| formula | system | theory | remark | result |
|---|---|---|---|---|
| GaN(10-10) surface without adsorbates | reaction Ga(CH3)3(g) → Ga(CH3)2* + CH3* (dissociative adsorption; Ga(CH3)2 goes to the N atom and CH3 to the Ga atom) at two bonded surface atoms (bare Ga and bare N), 1.32 nm² cell | rev-vdW-DF2//r2SCAN+rVV10 | not checked against measurements | pre-reaction adsorption energy, negative when bound -1.35 eV; E_rxn (product vs. separated reactants) -2.28 eV |
| clean InAs(001)-β2(2×4) | reaction AsH3(g) → AsH2* + H* (dissociative adsorption) at the two atoms of one dimer (bare As and bare As), the dimer is a top one, 2.96 nm² cell | rev-vdW-DF2//r2SCAN+rVV10 | not checked against measurements | pre-reaction adsorption energy, negative when bound -0.40 eV; E_rxn (product vs. separated reactants) 0.14 eV |
| NH2/NH-terminated β-Si3N4(0001) (6.0 and 6.0 nm⁻², respectively) | reaction N-H* + SiH2(NEt2)2 → N-SiH(NEt2)2* + H2 (first ligand exchange), 1.50 nm² cell | r2SCAN+rVV10 | not checked against measurements | reactant Ead (negative for exothermic adsorption) -0.72 eV; reaction energy from separated reactants to separated products -0.96 eV; reaction energy ΔE at the best site sampled, with reactants and products at infinite separation -1.18 eV; energy of reaction with all products still adsorbed, relative to the isolated reactants -1.02 eV; volatile by-product desorption energy 0.06 eV |
| Si(001)-(2×1)-H surface with SB steps (unrebonded) | reaction GeH2(g) + H* → GeH3* (insertion in a surface bond) at a surface Si atom at a step's edge, 4.73 nm² cell | r2SCAN+rVV10 | not checked against measurements | pre-reaction adsorption energy, negative when bound -0.97 eV; E_rxn (product vs. separated reactants) -2.12 eV |
| otherwise H-passivated 4H-SiC(0001) surface with bilayer-high steps | reaction SiH4(g) → SiH3* + H* (dissociative adsorption; SiH3 goes to the C atom and H to the Si atom) at an atom of a step's edge and a top atom bonded to it (bare C and bare Si), 2.62 nm² cell | ωB97M-V//r2SCAN+rVV10 | not checked against measurements | pre-reaction adsorption energy, negative when bound -0.49 eV; E_rxn (product vs. separated reactants) -2.80 eV |
| bare (0001) face of low quartz (SiO2) terminated by siloxane groups | reaction MeOH → OMe* + H* (dissociative adsorption), 1.44 nm² cell | HSE06-D3(BJ)//r2SCAN+rVV10 with a ωB97M-V cluster correction | not checked against measurements | reactant Ead (negative for exothermic adsorption) -0.27 eV |
| amorphous Al2O3 surface with an OH density of 7.2 nm⁻² | etch step *Al + *OH + HBr(g) → *Al-Br + H2O(g) (HBr turning OH into H2O), 1.11 nm² cell | ωB97M-V//r2SCAN+rVV10 | not checked against measurements; one patch of a glass that a learned potential made; the surface is metastable, as it has a lower form | binding energy of the reactant on the surface before reaction (negative if bound) -0.44 eV; lowest reaction energy found among the sites, separated reactants to separated products -0.50 eV |
| clean GaAs(001)-β2(2×4) | reaction H2O(g) → OH* + H* (dissociative adsorption) at the two atoms of one dimer (bare As and bare As), the dimer is a top one, 2.55 nm² cell | HSE06-D3(BJ)//r2SCAN+rVV10 | not checked against measurements | pre-reaction adsorption energy, negative when bound -0.83 eV; E_rxn (product vs. separated reactants) 1.20 eV |
| β-phase ZrF4(100) | ligand transfer F* + AlCl(CH3)2 → Cl* + AlF(CH3)2, which hands Cl to a top Zr atom (originally bonded to 6 F), 1.54 nm² cell | HSE06-D3(BJ)//r2SCAN+rVV10 | not checked against measurements | binding energy of the reactant on the surface before reaction (negative if bound) -1.70 eV; reaction energy from the separated reactants to the separated products 0.03 eV; energy of the adsorbed products relative to the separated reactants, before desorption -1.61 eV; ΔE_des of the gaseous product 1.64 eV |
| hydroxylated anatase TiO2(001), with 4.7 terminal OH per nm² | reaction O-H* + MoO2Cl2 → O-MoO2Cl* + HCl (first ligand exchange), 1.28 nm² cell | ωB97M-V//r2SCAN+rVV10 | not checked against measurements; a more strongly bound state lies off this path | pre-reaction adsorption energy, negative when bound -0.88 eV |
| clean MgO(100) surface | ligand transfer O* + NbF5 → O-NbF4* + F*, which hands F to a top Mg atom (originally bonded to 5 O), 1.41 nm² cell | rev-vdW-DF2//r2SCAN+rVV10 | not checked against measurements | binding energy of the reactant on the surface before reaction (negative if bound) -2.68 eV; product energy with respect to the separated reactants -0.26 eV |
| clean Cu(100) surface | etch step CF4(g) → CF3 (on 1 Cu) + F (on 2 Cu) (CF4 breaking its C-F bond), 1.01 nm² cell | RPBE//r2SCAN+rVV10 | not checked against measurements | binding energy of the reactant on the surface before reaction (negative if bound) 0.18 eV; product energy with respect to the separated reactants 0.63 eV |
| fluorinated monoclinic ZrO2(-111), with 18.0 F per nm² | ligand transfer F* + SiCl4 → Cl* + SiFCl3, which hands Cl to a top Zr atom (originally bonded to 5 F and 3 O), 1.33 nm² cell | HSE06-D3(BJ)//r2SCAN+rVV10 | not checked against measurements; the starting site has a lower form; the surface is metastable, as it has a lower form | binding energy of the reactant on the surface before reaction (negative if bound) -0.59 eV; reaction energy from the separated reactants to the separated products -0.16 eV; energy of the adsorbed products relative to the separated reactants, before desorption -0.18 eV |
| clean AlN(10-10) | reaction GaCl3(g) → GaCl2* + Cl* (dissociative adsorption; GaCl2 goes to the N atom and Cl to the Al atom) at two bonded surface atoms (bare Al and bare N), 1.23 nm² cell | RPBE//r2SCAN+rVV10 | not checked against measurements | pre-reaction adsorption energy, negative when bound -2.44 eV; E_rxn (product vs. separated reactants) -2.64 eV |
| clean InP(001)-2×4 with mixed dimers | reaction Si2H6(g) → SiH3* + SiH3* (dissociative adsorption; SiH3 goes to the P atom and SiH3 to the In atom) at the two atoms of one dimer (bare In and bare P), 2.77 nm² cell | rev-vdW-DF2//r2SCAN+rVV10 | not checked against measurements | pre-reaction adsorption energy, negative when bound -0.27 eV; E_rxn (product vs. separated reactants) 0.02 eV |
| hydroxylated m-HfO2(-111) (2.3 terminal OH nm⁻², 2.3 bridging OH nm⁻²) | reaction (O)2Hf(C5H5)(NMe2)* + H2O → (O)2Hf(C5H5)(OH)* + HNMe2 (co-reactant's ligand exchange; following O-H* + HfCp(NMe2)3 → O-Hf(C5H5)(NMe2)2* + HNMe2 and then O-H* + O-Hf(C5H5)(NMe2)2* → (O)2Hf(C5H5)(NMe2)* + HNMe2; the grafted Hf is bonded to three O of the surface), 1.31 nm² cell | HSE06-D3(BJ)//r2SCAN+rVV10 | not checked against measurements | pre-reaction adsorption energy, negative when bound -1.21 eV; reaction energy from separated reactants to separated products -0.52 eV; overall reaction energy at the best site found, separated reactants to separated products -0.63 eV; E(adsorbed products) − E(separated reactants), before desorption -1.80 eV; energy of desorption of the gaseous product 1.27 eV |
| clean Si(001)-(2×1) with a single substitutional As in the top layer, at the nearest equivalent site not directly bonded to the reaction site | reaction PH3(g) → PH2* + H* (dissociative adsorption) at the two atoms of one dimer (bare Si and bare Si), 2.36 nm² cell | rev-vdW-DF2//r2SCAN+rVV10 | not checked against measurements; the adsorbed state is at another site | pre-reaction adsorption energy, negative when bound -1.15 eV |
| Ge(111) surface with H termination | reaction GeH3(g) + H* → GeH4(g) (abstraction by a radical) at a surface Ge atom, 1.25 nm² cell | rev-vdW-DF2//r2SCAN+rVV10 | not checked against measurements | pre-reaction adsorption energy, negative when bound -0.16 eV; reaction energy from separated reactants to separated products -0.68 eV; E(adsorbed products) − E(separated reactants), before desorption -0.81 eV; energy of desorption of the gaseous product 0.14 eV |
| Mo(110) clean surface | reaction MoF6 → MoF5* + F* (dissociative adsorption), 1.12 nm² cell | RPBE//r2SCAN+rVV10 | not checked against measurements | pre-reaction adsorption energy, negative when bound -1.41 eV |
| hydroxylated bixbyite In2O3(111), with 3.4 bridging OH per nm² | reaction O-GaMe2* + H2O → O-GaMe(OH)* + CH4 (co-reactant's ligand exchange; following O-H* + GaMe3 → O-GaMe2* + CH4; the grafted Ga is bonded to one O and one OH of the surface), 1.78 nm² cell | RPBE//r2SCAN+rVV10 | not checked against measurements | pre-reaction adsorption energy, negative when bound -0.43 eV; reaction energy from separated reactants to separated products -0.10 eV; overall reaction energy at the best site found, separated reactants to separated products -1.09 eV; E(adsorbed products) − E(separated reactants), before desorption 0.13 eV; energy of desorption of the gaseous product -0.23 eV |
| Si0.5Ge0.5(100) with coadsorbed OH (on every dimer Si) and H (on every dimer Ge) in an alternating-side pattern along the row | etch step (*Ge)2(*GeH)Si(OH) + HF(g) → (*Ge)2(*GeH)SiF + H2O(g) (HF replacing OH), at the Si that starts bonded to O at 1.66, Ge at 2.39, Ge at 2.39 and Ge at 2.46 Å, whose 1.66 Å bond breaks, 1.22 nm² cell | RPBE//r2SCAN+rVV10 | not checked against measurements; one random arrangement of the alloy | initial-state adsorption energy Ead (negative for binding) -0.31 eV; reaction energy from separated reactants to separated products -0.46 eV; reaction energy ΔEr (free reactants to adsorbed products, desorption excluded) -0.47 eV; desorption energy E_des of the volatile product 0.01 eV |
| bare amorphous InGaZnO4 | etch step *Zn + *OH + HF(g) → *Zn-F + H2O(g) (HF turning OH into H2O, with its F going to Zn; once the site has reacted with 1 HF), 1.16 nm² cell | ωB97M-V//r2SCAN+rVV10 | not checked against measurements; one patch of a glass that a learned potential made | binding energy of the reactant on the surface before reaction (negative if bound) -0.18 eV; lowest reaction energy found among the sites, separated reactants to separated products 0.26 eV |
| clean Si0.25Ge0.75(001) surface with (2×1) periodicity | reaction AsH3(g) → AsH2* + H* (dissociative adsorption) at the two atoms of one dimer (bare Si and bare Si), 2.51 nm² cell | r2SCAN+rVV10 | not checked against measurements; one random arrangement of the alloy | pre-reaction adsorption energy, negative when bound -1.00 eV; E_rxn (product vs. separated reactants) -2.46 eV |
| Co(0001) clean surface | reaction H2 → H* + H* (dissociative adsorption), 0.84 nm² cell | r2SCAN+rVV10 | not checked against measurements | pre-reaction adsorption energy, negative when bound -0.33 eV; E_rxn (product vs. separated reactants) -1.28 eV |